Within HSE06, monoclinic K₃YSc₂Se₆ in C2/m, monoclinic is found to have a calculated Eg (direct) of 3.09 eV, a calculated fundamental gap including spin–orbit effects of 2.29 eV and a calculated smallest direct gap including spin–orbit coupling (SOC) of 3.05 eV.
Within r2SCAN, Ba2AuScO4 in P4/mmm is found to have an energy above hull (E_hull) of 0.0 meV/atom, an E_coh of 5.62 eV atom⁻¹, a theoretical density of 6.79 g/cc and a ΔHf (incl. SOC) of -2.763 eV atom⁻¹.
Within r2SCAN, Mg2AgAu4Sn in R-3m is found to have an electron occupation of the 5p subshell per tin atom of 3.3 and a Sn 5p-band center vs. EF (occupied states) of -4.01 eV.
Within r2SCAN, monoclinic Li₂Be₂S₃ in C2/c, monoclinic is found to have an electron occupation of the 3p subshell per sulfur atom of 4.8 and an occupied S 3p band centre relative to the VBM of -2.32 eV.
Within r2SCAN, monoclinic Y₃Au₃Ga₈ in C2/m, monoclinic is found to have an Au–Ga nearest-neighbor distance of 2.53 Å, a minimum Ga–Ga interatomic distance of 2.59 Å and an Y–Ga nearest-neighbor distance of 3.02 Å.
Within r2SCAN, orthorhombic CaB₅O₇F₃ in Cmc2₁, orthorhombic is found to have a Vzz(Ca) of 0.31 ×10²¹ V/m², an electric field gradient asymmetry η at the calcium nucleus of 0.96, a Ca quadrupolar coupling magnitude of 0.305 MHz and a maximum calcium nuclear quadrupole resonance (NQR) frequency of 0.059 MHz.
Within r2SCAN, tetragonal Mg₂Au₉Zn in P4/mmm, tetragonal is found to have a volume-normalised absorption cross-section of a small spherical particle in water over 400–700 nm of 25 μm²/μm³ and a volume-normalised absorption cross-section of a small spherical particle in water over 700–1350 nm of 1.4 μm²/μm³.
Within r2SCAN+rVV10, orthorhombic La₃AlTe₆ in Cmc2₁, orthorhombic is found to have an electron occupation of the 5d subshell per lanthanum atom of 1.8, an electron occupation of the 4f subshell per lanthanum atom of 0.2, an occupied La 4f band centre relative to the VBM of -1.04 eV, an electron occupation of the 3p subshell per aluminum atom of 1.8, an electron occupation of the 5s subshell per tellurium atom of 1.7 and an occupied Te 5s band centre relative to the VBM of -10.25 eV.
Within r2SCAN, orthorhombic CaYAg₁₀ in Pmmm, orthorhombic is found to have an E_f of -0.12 eV atom⁻¹.
Within r2SCAN+rVV10, monoclinic Rb₂LaDyS₄ in P2/m, monoclinic is found to have a Dy–S nearest-neighbor distance of 2.77 Å, a La–S nearest-neighbor distance of 2.88 Å and a Rb–S nearest-neighbor distance of 3.29 Å.
orthorhombic NiPt₃Cu₄ in Immm, orthorhombic was studied in r2SCAN, where its electronic DOS at the Fermi energy equals 0.57 per eV per atom.
Within r2SCAN, cubic CaPd₇ in Fm-3m, cubic is found to have a modulus of rigidity of 40.9 GPa, an elastic modulus of 112 GPa, a Poisson's ratio of 0.37, a theoretical density of 10.3 g/cc, a B of 146 GPa and a universal anisotropy factor AU of 1.3.
Within r2SCAN, orthorhombic Zr₃Rh₂Cu in Cmmm, orthorhombic is found to have an unscreened Drude plasma frequency ħω_p of 5.06 eV, a smallest principal value of unscreened ħω_p of 4.14 eV, an energy of the lowest plasmon mode of 11.92 eV, a Q_LSP (−ε′/ε″) at 633 nm of 0.69, a solar absorptance αs (opaque) of 38 % and a light transmittance τv of a 10 nm layer of 41 %.
CsTlF2 in C2/m was studied in r2SCAN, where its energy above hull (E_hull) equals 11 meV/atom, its E_coh equals 3.49 eV atom⁻¹, its theoretical density equals 6.23 g/cc and its ΔHf (incl. SOC) equals -2.322 eV atom⁻¹.
Within r2SCAN, tetragonal NbV₂Mo₃ in P4/mmm, tetragonal (remark: metallic, and in good metals electrons carry most of the heat) is found to have a B/G of 3.64, a speed of sound (longitudinal) of 5.98 km/s, a transverse elastic wave velocity vt of 2.68 km/s, a mean sound velocity vm of 3.03 km/s, a θD of 365 K and a minimum phonon thermal conductivity of 1.0 W/m-K.
monoclinic Hf₂Zr₄Sn₃C₃ in C2/c, monoclinic was studied in r2SCAN, where its Sn 5p-band center vs. EF (occupied states) equals -3.15 eV, its electron occupation of the 2p subshell per carbon atom equals 3.3 and its C 2p-band center vs. EF (occupied states) equals -3.64 eV.